DFT results

Task: estimate the DFT (PBEsol) result for Cl substituting for Ni at the Σ5 (310)[001] symmetric tilt grain boundary in NiAl with the CsCl structure (one solute atom per 0.78 nm²) (remark: not checked against measurements).
Answer: Rice-Wang strengthening energy per solute atom (positive = strengthening, negative = embrittling), solute in its most stable site on either fracture surface -3.85 eV

Task: estimate the r²SCAN + T-matrix and Boltzmann transport result for a Fe interstitial defect in cubic diamond (C) (charge -1, 1 unpaired electron, no free-carrier scattering) (remark: this method missed its lab check on dopants that give free carriers; leaves out scattering by the defect's spin or reorientation; rough, as it's largely extrapolated to long waves; rough, as its spin state depends on the k-points).
Answer: phonon thermal conductivity at 300 K and a defect density of 1 × 10²¹ cm⁻³ 57.8 W/m·K